First-principles data

In0.5625Ga0.4375Sb/In0.9375Al0.0625Sb on InAs0.0625Sb0.9375(001) was studied in HSE06+SOC (remark: a layer has next to no gap), where its electron barrier from the first layer into the second equals 0.167 eV, its hole barrier from the first layer into the second equals 0.127 eV, its calculated first layer's gap equals -0.100 eV and its calculated second layer's gap equals 0.195 eV.

Within HSE06+SOC, the ZnCdS (Zn fraction 0.625)/Ge heterojunction grown on Ge(110) (remark: this method failed a lab check: barrier for electrons) is found to have an electron barrier from the first layer into the second of 0.168 eV.

Within HSE06+SOC, the GaAsSb (Sb fraction 0.625)/InAlAs (In fraction 0.625) heterojunction grown on InP(001) is found to have an electron barrier from the first layer into the second of -0.168 eV, a hole barrier from the first layer into the second of 0.669 eV, a calculated first layer's gap of 0.648 eV and a calculated second layer's gap of 1.149 eV.

the Zn₀.₃₇₅Cd₀.₆₂₅S₀.₆₈₇₅Te₀.₃₁₂₅/Zn₀.₁₂₅Cd₀.₈₇₅S₀.₆₂₅Se₀.₃₇₅ heterojunction grown on InP(110) was studied in HSE06+SOC, where its electron barrier from the first layer into the second equals -0.237 eV, its hole barrier from the first layer into the second equals 0.567 eV, its calculated first layer's gap equals 1.497 eV and its calculated second layer's gap equals 1.827 eV.

Within HSE06+SOC, In0.1875Al0.375Ga0.4375As/In0.875Ga0.125As0.9375P0.0625 on InP(001) is found to have an electron barrier from the first layer into the second of -0.591 eV, a hole barrier from the first layer into the second of -0.194 eV, a calculated first layer's gap of 1.210 eV and a calculated second layer's gap of 0.426 eV.

the In₀.₁₈₇₅Al₀.₃₁₂₅Ga₀.₅As/AlAsP (P fraction 0.375) heterojunction grown on GaAs(001) was studied in HSE06+SOC, where its electron barrier from the first layer into the second equals -0.206 eV, its hole barrier from the first layer into the second equals 0.591 eV, its calculated first layer's gap equals 1.550 eV and its calculated second layer's gap equals 1.935 eV.

the GaAs/AlP heterojunction grown on GaAs(001) was studied in HSE06+SOC, where its electron barrier from the first layer into the second equals -0.337 eV, its hole barrier from the first layer into the second equals 0.919 eV, its calculated first layer's gap equals 1.304 eV and its calculated second layer's gap equals 1.886 eV.

Al0.6875Ga0.3125P/In0.3125Ga0.6875P on AlP(110) was studied in HSE06+SOC, where its electron barrier from the first layer into the second equals 0.132 eV, its hole barrier from the first layer into the second equals -0.576 eV, its calculated first layer's gap equals 2.233 eV and its calculated second layer's gap equals 1.789 eV.

Within a dielectric-dependent hybrid+SOC, Ba0.5Sr0.5Hf0.25Ti0.75O3/LaSc0.25In0.75O3 on NdScO3(001) (remark: this method failed a lab check: barrier for electrons) is found to have an electron barrier from the first layer into the second of 2.057 eV.

Within a dielectric-dependent hybrid+SOC, the Sr₀.₅Ca₀.₅HfO₃/PbHfO₃ heterojunction grown on Sr₀.₅Ca₀.₅HfO₃(001) (remark: this method failed a lab check: barrier for electrons) is found to have an electron barrier from the first layer into the second of -1.800 eV.

Within HSE06+SOC, the Si₀.₇₈₁₂₅Ge₀.₁₂₅Sn₀.₀₉₃₇₅/Ge heterojunction grown on Si(001) is found to have an electron barrier from the first layer into the second of 0.366 eV, a hole barrier from the first layer into the second of -0.529 eV, a calculated first layer's gap of 0.618 eV and a calculated second layer's gap of 0.455 eV.

Within HSE06+SOC, the Ge/ZnSSe (Se fraction 0.75) heterojunction grown on Ge(110) (remark: this method failed a lab check: barrier for electrons) is found to have an electron barrier from the first layer into the second of 0.024 eV.

Within a dielectric-dependent hybrid+SOC, the β-(Al₀.₃₇₅Ga₀.₆₂₅)₂O₃/β-(In₀.₁₂₅Ga₀.₈₇₅)₂O₃ heterojunction grown on β-Ga₂O₃(2̄01) is found to have an electron barrier from the first layer into the second of -0.618 eV, a calculated first layer's gap of 5.731 eV and a calculated second layer's gap of 4.871 eV.

Within HSE06+SOC, the InAlSb (In fraction 0.5625)/InAlSb (In fraction 0.4375) heterojunction grown on In₀.₅₆₂₅Al₀.₄₃₇₅Sb(001) is found to have an electron barrier from the first layer into the second of 0.125 eV, a hole barrier from the first layer into the second of 0.031 eV, a calculated first layer's gap of 0.883 eV and a calculated second layer's gap of 1.040 eV.

the InGaAs (In fraction 0.5)/InGaAs (In fraction 0.625) heterojunction grown on InP(001) was studied in HSE06+SOC, where its electron barrier from the first layer into the second equals -0.086 eV, its hole barrier from the first layer into the second equals -0.030 eV, its calculated first layer's gap equals 0.652 eV and its calculated second layer's gap equals 0.536 eV.

Within a dielectric-dependent hybrid+SOC, the PbHf₀.₇₅Ti₀.₂₅O₃/SrSnO₃ heterojunction grown on KTaO₃(001) (remark: this method failed a lab check: barrier for electrons) is found to have an electron barrier from the first layer into the second of -0.059 eV.

Within HSE06+SOC, the AlGaSb (Al fraction 0.25)/InAs heterojunction grown on InAs(001) is found to have an electron barrier from the first layer into the second of -1.109 eV, a hole barrier from the first layer into the second of 0.511 eV, a calculated first layer's gap of 0.898 eV and a calculated second layer's gap of 0.300 eV.

the Sr₀.₅Pb₀.₅ZrO₃/LaSc₀.₂₅Lu₀.₇₅O₃ heterojunction grown on LaSc₀.₂₅Lu₀.₇₅O₃(001) was studied in a dielectric-dependent hybrid+SOC (remark: this method failed a lab check: barrier for electrons), where its electron barrier from the first layer into the second equals 1.518 eV.

Within a dielectric-dependent hybrid+SOC, PbZrO3/KTaO3 on La0.5Bi0.5Sc0.75In0.25O3(001) (remark: this method failed a lab check: barrier for electrons) is found to have an electron barrier from the first layer into the second of -0.634 eV.

β-Al0.75Ga1.25O3/β-AlGaO3 on β-AlGaO3(010) was studied in a dielectric-dependent hybrid+SOC, where its electron barrier from the first layer into the second equals 0.339 eV, its calculated first layer's gap equals 6.045 eV and its calculated second layer's gap equals 6.405 eV.

the In₀.₁₈₇₅Al₀.₃₁₂₅Ga₀.₅As/In₀.₁₂₅Ga₀.₈₇₅P₀.₇₅Sb₀.₂₅ heterojunction grown on GaAs(001) was studied in HSE06+SOC, where its electron barrier from the first layer into the second equals 0.167 eV, its hole barrier from the first layer into the second equals -0.222 eV, its calculated first layer's gap equals 1.550 eV and its calculated second layer's gap equals 1.495 eV.

Within HSE06+SOC, the In₀.₅Ga₀.₅As₀.₁₈₇₅P₀.₈₁₂₅/InAsP (P fraction 0.75) heterojunction grown on InP(110) is found to have an electron barrier from the first layer into the second of -0.009 eV, a hole barrier from the first layer into the second of 0.033 eV, a calculated first layer's gap of 1.090 eV and a calculated second layer's gap of 1.114 eV.

Within a dielectric-dependent hybrid+SOC, the YAlO₃/PbGeO₃ heterojunction grown on La₀.₅Y₀.₅AlO₃(001) (remark: this method failed a lab check: barrier for electrons) is found to have an electron barrier from the first layer into the second of -5.475 eV.

the BiInO₃/SrHfO₃ heterojunction grown on BiInO₃(001) was studied in a dielectric-dependent hybrid+SOC (remark: this method failed a lab check: barrier for electrons), where its electron barrier from the first layer into the second equals 1.879 eV.

In0.625Ga0.375As0.25P0.75/In0.6875Ga0.3125As0.6875P0.3125 on InP(001) was studied in HSE06+SOC, where its electron barrier from the first layer into the second equals -0.239 eV, its hole barrier from the first layer into the second equals -0.109 eV, its calculated first layer's gap equals 1.140 eV and its calculated second layer's gap equals 0.792 eV.

the K₀.₅Na₀.₅Ta₀.₅Sb₀.₅O₃/La₀.₅Bi₀.₅Al₀.₅Ga₀.₅O₃ heterojunction grown on La₀.₅Bi₀.₅Al₀.₅Ga₀.₅O₃(001) was studied in a dielectric-dependent hybrid+SOC (remark: this method failed a lab check: barrier for electrons), where its electron barrier from the first layer into the second equals -0.387 eV.

the MgSe/CdS heterojunction grown on InP(110) was studied in HSE06+SOC, where its electron barrier from the first layer into the second equals -1.216 eV, its hole barrier from the first layer into the second equals -0.231 eV, its calculated first layer's gap equals 3.533 eV and its calculated second layer's gap equals 2.087 eV.

the GaAsSb (Sb fraction 0.75)/In₀.₅₆₂₅Al₀.₁₂₅Ga₀.₃₁₂₅As heterojunction grown on InP(001) was studied in HSE06+SOC, where its electron barrier from the first layer into the second equals -0.532 eV, its hole barrier from the first layer into the second equals 0.669 eV, its calculated first layer's gap equals 0.634 eV and its calculated second layer's gap equals 0.771 eV.

the AlAs/GaAs heterojunction grown on GaAs(001) was studied in HSE06+SOC, where its electron barrier from the first layer into the second equals -0.080 eV, its hole barrier from the first layer into the second equals -0.587 eV, its calculated first layer's gap equals 1.971 eV and its calculated second layer's gap equals 1.304 eV. Measurements on the interface of AlAs with GaAs find a valence band offset of 0.45 eV (GaAs's edge is the higher, average of experiments, uncertainty about 0.2 eV). Measurements on the interface of GaAs with AlAs find a conduction band offset of 0.29 eV (AlAs's edge is the higher, 300 K).

Within HSE06+SOC, the InAlAs (In fraction 0.9375)/AlAsSb (Sb fraction 0.9375) heterojunction grown on GaSb(110) is found to have an electron barrier from the first layer into the second of 1.360 eV, a hole barrier from the first layer into the second of -0.212 eV, a calculated first layer's gap of 0.334 eV and a calculated second layer's gap of 1.481 eV.

the AlAsSb (Sb fraction 0.3125)/ZnMgSe (Zn fraction 0.4375) heterojunction grown on InP(110) was studied in HSE06+SOC (remark: this method failed a lab check: barrier for electrons), where its electron barrier from the first layer into the second equals -0.312 eV.

ZnS0.75Se0.25/Al0.5Ga0.5P on GaP(110) was studied in HSE06+SOC (remark: this method failed a lab check: barrier for electrons), where its electron barrier from the first layer into the second equals -0.175 eV.